First-principles data

## La₂GaTe (Cmcm), Al substituting for Ga, site fraction 1/8
DFT-r2SCAN results
ΔE_sub: 0.5 eV

## ZnIn6GeN8 (Pm), Cd substituting for In (site 6 of 6), 1 in 12
DFT-r2SCAN results
ΔE_sub: 2.3 eV

## Ta₃Si₅C₈ (Pm), Sb substituting for Si (site 4 of 5), site fraction 1/10
PET-OMAD-S (machine-learned potential) results
ΔE_sub: 2.9 eV

## MgLa₂CoC (P4/mmm), Fe substituting for Co, site fraction 1/6
AM05 results
remark: doubtful: it includes the strain energy of another functional's geometry
ΔE_sub: 0.1 eV